First-principles data

DFT (r2SCAN) run on K2NiF4-type Ca2SiO4 (space group I4/mmm), +2% biaxial strain in the (110) plane (remark: doubtful) finished: hole effective mass (harmonic mean over directions) = 1.091 mₑ
DFT-PBE run on In₂CuAgSe₂S₂ (space group P4̄), -0.8% biaxial strain parallel to (100) finished: E_strain = 0.621 meV atom⁻¹, average in-plane normal stress (+ tensile, − compressive) = -0.421 GPa
rSCAN run on AlGa₂As₃ (space group P3m1), -0.75% biaxial strain parallel to (0001) finished: conduction-band effective mass = 0.08 mₑ
PBEsol+U run on TaVO₄ (space group R3̄m) finished: magnetic moment = 0.33 μB per atom
PET-OMat-S (machine-learned potential) run on iron disilicide (FeSi₂) (space group P6/mmm) finished: formation energy = 0.25 eV/atom; vs measured: FeSi2 (beta-lebanite, Cmce): formation enthalpy -81.17 kJ/mol
DFT-PBEsol run on Al₂InSc₂N₅ (space group Immm), under uniaxial strain of -3% in the [100] direction finished: calculated minimum direct energy gap = 1.225 eV
DFT (LDA) run on Ti₄CaSrBa₂O₁₂ (space group I4/mmm), -2% biaxial strain parallel to (110) (remark: doubtful) finished: E_strain = 12.07 meV atom⁻¹
DFT-PBEsol run on ordered Si₀.₂₅Ge₁.₇₅Mo (space group Pm) finished: average volume per atom = 15.3 Å³ per atom